Computed values

Ta2N in P-3m1, randomly placed Ru atoms on Ta sites, 12.1 per 100 lattice sites, or 18% of the Ta sites
functional: DFT-PBEsol
root-mean-square displacement of the atoms from their lattice sites: 0.17 Å
largest principal strain against the perfect crystal at equal volume (in any cell, uncertain by up to 2 points): 2.1 %

a-InGaZnO (In:Ga:Zn = 5:1:6), O atom (bonded to 4 Zn; 2.95 Å from the defect) at an O vacancy with one H 2.5 Å away (charge -1; as H on metal; the missing O was bonded to 2 In and 2 Zn; the metals nearest to the vacant site are In at 1.6 Å, In at 1.9 Å, In at 2.5 Å, Zn at 2.5 Å and Zn at 2.8 Å)
functional: DFT-r2SCAN
remark: such values missed their lab check; a learned potential made the glass; it may ionize in a larger cell; metals trap two of the electrons, and in HSE06 such forms are almost never as stable as charge +1; includes a lasting rearrangement of the glass
quadrupole coupling C_Q of ¹⁷O: -3.76 MHz
field-gradient asymmetry η: 0.57

bare GaAs(110), Cl atom (bonded to Zr; one of 2 alike) of intact adsorbed ZrCl4, coverage 0.74 per nm²
functional: r²SCAN ΔSCF on r²SCAN+rVV10 geometries
remark: not checked against measurements
core-level Cl 2p3/2 binding-energy shift (relative to Cl bonded to Zr in gaseous ZrCl4): -2.29 eV
initial-state part of the Cl 2p3/2 shift (relative to Cl bonded to Zr in gaseous ZrCl4): -0.61 eV
final-state (screening) part of the Cl 2p3/2 shift (relative to Cl bonded to Zr in gaseous ZrCl4): -1.68 eV

Ru(0001) surface with a 1/4 ML p(2×2) oxygen adlayer in hcp hollow sites, Hf atom (bonded to 4 O, and to O of the surface) of intact adsorbed Hf(OtBu)4, at a coverage of 0.57/nm²
functional: r²SCAN ΔSCF on r²SCAN+rVV10 geometries
remark: its lab check passed, but had no case like this; its calibration, in a metal, may not carry over; a bond of the surface opens; less sure for a transition metal in a compound
core-level Hf 4f7/2 binding energy (from the Fermi level, calibrated to one measured line): 15.79 eV

dissociation of adsorbed CH₃F into adsorbed CH₃ and F on the Co/Si-terminated CoSi₂(110) surface
functional: r²SCAN+rVV10//rev-vdW-DF2
remark: not checked against measurements
reaction energy (each species adsorbed separately): -2.01 eV

RhCl(PF₃)₂* on CO-precovered Rh(211), 7.3 CO nm⁻², supercell area of 1.78 nm²
functional: RPBE//rev-vdW-DF2
remark: the same calculation in rev-vdW-DF2 missed its lab check on clean surfaces; it may split as it lands
adsorption energy (negative if bound): -0.24 eV

amorphous indium gallium oxide with an atomic In:Ga ratio of 2:1, O atom (bonded to 2 In and 1 Ga; 3.71 Å from the defect) at interstitial H (charge +1; as a hydroxyl; nearest metals In at 2.5 Å, In at 2.7 Å, Ga at 2.7 Å, In at 2.7 Å and In at 2.9 Å)
functional: DFT-r2SCAN
remark: not checked against measurements; a learned potential made the glass; without the cell's charged background, about 0.2 eV higher per unit of positive charge; with the core hole its sign may differ
initial-state O 1s binding-energy shift (relative to its element's mean in the defect-free film): -0.40 eV
initial-state O 1s binding-energy shift (relative to the same atom without the defect): 0.08 eV

c-Si, (Au_{Si} + Bi_{Si}) complex, charge -1, spin 1/2, about C1 symmetry, nucleus: Si with 4 Si at 2.36 to 2.37 Å, 5.93 Å from the atom with the most spin
functional: DFT-HSE06
net spin on the atom (in its Voronoi cell): 0.039 electrons
net s spin on the atom (in its PAW sphere): 0.002 electrons
net p spin on the atom (in its PAW sphere): 0.009 electrons
net d spin on the atom (in its PAW sphere): 0.003 electrons

the gas-phase dissociation RuCpEt → RuCp + C2H5
functional: CCSD(T)//ωB97X-D3(BJ)
remark: not checked against measurements; some of this molecule's thresholds have a large triples correction
bond dissociation energy at 0 K: 3.30 eV

gaseous SnMeBr3, name: tribromo(methyl)tin
functional: G0W0@ωB97X-D3(BJ)//ωB97X-D3(BJ)
remark: not checked against measurements
binding energy of occupied level 8 (counted from the highest, with levels of like energy grouped): 24.1 eV
binding energy of occupied level 9 (counted from the highest, with levels of like energy grouped): 24.7 eV

Ir(hfac)(CO)2 adsorbed on Ir(111) precovered with 5.0 O per nm², 1.61 nm² cell, hfac: hexafluoroacetylacetonate
functional: optB88-vdW//rev-vdW-DF2
remark: the same calculation in rev-vdW-DF2 missed its lab check on clean surfaces
adsorption energy (negative if bound): -2.49 eV
change in adsorption energy from the clean surface (positive if weaker): 0.35 eV

ZrO₂-on-SiO₂ dielectric stack on the (001) surface of silicon, Zr atom (bonded to 5 O at 1.98 to 2.20 Å; 8.6 Å from the defect's centre; 0.7 Å into the amorphous SiO2 from the SiO2/ZrO2 interface nearest the channel's upper face) at interstitial H (charge +1; 0.9 Å into the Si from the Si/SiO2 interface at the channel's upper face) in a stack
functional: r²SCAN ΔSCF on HSE06 geometries
remark: atoms' shifts narrowly missed their lab check; one small model of the interface; a final state kept from drawing electrons into an empty level; includes this model's interface dipole
core-level Zr 3d binding-energy shift (relative to the mean line inside the amorphous ZrO2 without the defect): 0.71 eV